Computed values

Formula & Space group & Method & Calculated minimum direct energy gap [eV] \\
\hline
Hf1 Se8 Ti1 Zr2 & No. 121 & GGA-PBEsol & 0.251 \\